1. SnGe3SeTe3 (space group Pm, monoclinic), Cu_Sn defect, substitution level 1/4: PET-OMat-S (machine-learned potential) substitution energy 0.57 eV
2. LaCo (space group P63/mmc), neutral Co-on-La antisite, 32-atom cell: DFT-PBEsol largest shift of a host atom 1.486 Å
3. chalcopyrite CdGeAs2 (space group I-42d), Ru substituting for Ge, 1 in 8: DFT (LDA) (remark: doubtful: it includes the strain energy of another functional's geometry) substitution energy 1.40 eV
4. Cd2Zn4S5Se (space group Cm), neutral Cd interstitial, 36-atom cell, from the pure elements: PET-OMat-S+D3(BJ) (machine-learned potential) defect formation energy 3.00 eV
5. Na3Ba3PBi2 (10-10) surface (space group P-62m, hexagonal), slab thickness = 14.5 Å: HISS electron affinity 2.33 eV
6. CaNi3Si2 (space group P6/mmm, hexagonal), Ge_Si defect, substitution level 1/12: BEEF-vdW density of states within about 0.4 eV of the Fermi level 0.563 states/eV per atom
7. TiWCo4Ni2 (space group Pmm2, orthorhombic): DFT-PBEsol lattice constant a 3.538 Å, lattice constant b 3.595 Å, lattice constant c 7.050 Å, density 10.83 g/cm³, mean distance to the nearest neighbour 2.483 Å, mean distance from W to its 12 nearest neighbours 2.502 Å
8. Zr2Ni3CuGa2 (11-20) surface (space group P3m1, trigonal), slab thickness = 8.2 Å: DFT-PBEsol work function 4.35 eV
9. Ba2SnBi2 (100) surface (space group Cmc2_1, orthorhombic), slab thickness = 4.7 Å: DFT-HSE06 electron affinity 2.58 eV
10. V11Cr (space group Cmmm), (010) surface, 6.3 Å film: DFT-PBEsol surface energy 2.75 J/m2
11. Y5Ir4Ni (space group P4/mmm), (110) surface, 7.1 Å film: DFT-HSE06 (remark: doubtful: it includes the strain energy of another functional's geometry) surface energy 1.46 J/m2
12. GaAlSe3 (space group Cmc2_1, orthorhombic): TASK (remark: doubtful) mean electron mass 0.43 m_e